Within r2SCAN, lanthanum nickel tin hydride (LaNiSnH2) (space group P63/mmc) is found to have a ρ of 7.14 g/cm^3, an energy relative to the most stable decomposition products of -25 meV per atom, a cohesive energy of 3.94 eV/atom and a density of states at the Fermi energy of 0.33 per eV per atom.
Experimentally, Al2O3 (Pna21) has a density of 3.72 g/cm³ (κ). Experimentally, Al2O3 (phase not stated) has a cohesive energy of 6.386 eV per atom (heats of formation). Within r2SCAN, Al2O3 (space group Pna21) is found to have a ρ of 3.77 g/cm^3 and a cohesive energy of 6.42 eV/atom.
F20GeMgZn8 (space group Cm) was studied in HSE06, where its ρ equals 4.59 g/cm^3.
Within r2SCAN, potassium zinc nickel oxide (K2ZnNiO4) (space group P2/c) is found to have a ρ of 4.65 g/cm^3, an energy relative to the most stable decomposition products of 80 meV per atom and a cohesive energy of 3.71 eV/atom.
LiMoO2 (space group R-3m) was studied in r2SCAN+U, where its ρ equals 5.51 g/cm^3 and its energy relative to the most stable decomposition products equals -32 meV per atom.
Experimentally, PbO (phase not stated) has a density of 9.5 g/cm³ (293 K) and a cohesive energy of 661.5 kJ/mol, or 3.428 eV per atom (standard enthalpy of atomisation at 298 K). lead(II) oxide (space group Ibam) was studied in r2SCAN+rVV10, where its ρ equals 9.58 g/cm^3, its energy relative to the most stable decomposition products equals 9 meV per atom and its cohesive energy equals 4.24 eV/atom.
the Sc-Pt compound ScPt2 (space group I41/amd) was studied in r2SCAN, where its ρ equals 14.78 g/cm^3, its energy relative to the most stable decomposition products equals -27 meV per atom, its cohesive energy equals 6.33 eV/atom and its density of states at the Fermi energy equals 0.35 per eV per atom.
Within r2SCAN, zirconium titanium niobium oxide (ZrTiNbO6) (space group P21/c) is found to have a ρ of 5.54 g/cm^3, an energy relative to the most stable decomposition products of 43 meV per atom, a cohesive energy of 7.01 eV/atom and a density of states at the Fermi energy of 0.25 per eV per atom.
Within r2SCAN, Zr3InC2 (space group P63/mmc) is found to have a ρ of 6.86 g/cm^3, an energy relative to the most stable decomposition products of -14 meV per atom, a cohesive energy of 6.70 eV/atom and a density of states at the Fermi energy of 0.25 per eV per atom.
Within r2SCAN, the V-Rh-Ga compound VRhGa2 (space group Pmmn) is found to have a ρ of 8.69 g/cm^3, a cohesive energy of 4.41 eV/atom and a density of states at the Fermi energy of 0.488 per eV per atom.
Within PBE0, lithium thallium protactinium fluoride (LiTl11Pa4F32) (space group Imm2) is found to have a ρ of 6.57 g/cm^3 and an energy relative to the most stable decomposition products of 14 meV per atom.
As4BaCsIr2Ru2 (space group P-4m2) was studied in r2SCAN, where its ρ equals 8.35 g/cm^3, its energy relative to the most stable decomposition products equals -6 meV per atom, its cohesive energy equals 4.81 eV/atom and its density of states at the Fermi energy equals 0.19 per eV per atom.
CrSnF7 (space group P21/c) was studied in r2SCAN, where its ρ equals 4.45 g/cm^3, its energy relative to the most stable decomposition products equals 27 meV per atom and its cohesive energy equals 4.24 eV/atom.
Within HSEsol, Cd26CuISe26 (space group F-43m) is found to have a ρ of 5.69 g/cm^3 and an energy relative to the most stable decomposition products of 12 meV per atom.
MgNaSe2SiTe (space group C2/m) was studied in r2SCAN, where its ρ equals 3.94 g/cm^3, its energy relative to the most stable decomposition products equals 6 meV per atom and its cohesive energy equals 3.44 eV/atom.
Within r2SCAN, niobium nickel thallium telluride (Nb4Ni14TlTe2) (space group I4/mmm) is found to have a ρ of 8.93 g/cm^3, a cohesive energy of 4.88 eV/atom and a density of states at the Fermi energy of 0.526 per eV per atom.
Within r2SCAN, lutetium hafnium nitride (Lu2Hf3N6) (space group C2/m) is found to have a ρ of 11.02 g/cm^3, an energy relative to the most stable decomposition products of 22 meV per atom and a cohesive energy of 7.06 eV/atom.
Within r2SCAN+rVV10, barium tantalum tungsten arsenide (BaTa10W12As4) (space group P4/mmm) is found to have a ρ of 15.07 g/cm^3, an energy relative to the most stable decomposition products of 49 meV per atom, a cohesive energy of 7.64 eV/atom and a density of states at the Fermi energy of 0.40 per eV per atom.
Cs2AgLaCl6 (space group Fm-3m) was studied in r2SCAN+rVV10, where its ρ equals 3.74 g/cm^3, its energy relative to the most stable decomposition products equals 28 meV per atom and its cohesive energy equals 3.91 eV/atom.
cesium tantalum telluride (CsTa6Te12) (space group P-1) was studied in r2SCAN+rVV10, where its ρ equals 7.11 g/cm^3, its cohesive energy equals 4.73 eV/atom and its density of states at the Fermi energy equals 0.252 per eV per atom.
Within r2SCAN, CO32Sc7TiV7 (space group Fmm2) is found to have a ρ of 3.81 g/cm^3, an energy relative to the most stable decomposition products of 38 meV per atom and a cohesive energy of 6.42 eV/atom.
manganese iron boride (MnFeB) (space group Fmmm) was studied in revTPSS, where its ρ equals 7.69 g/cm^3 and its density of states at the Fermi energy equals 0.83 per eV per atom.
Within r2SCAN, the V-Tc-Mn compound V3TcMn2 (space group Cmmm) is found to have a ρ of 7.42 g/cm^3, an energy relative to the most stable decomposition products of 17 meV per atom, a cohesive energy of 4.74 eV/atom and a density of states at the Fermi energy of 0.47 per eV per atom.
Co2Hf2Na5O24TlV6 (space group C2) was studied in r2SCAN, where its ρ equals 4.68 g/cm^3.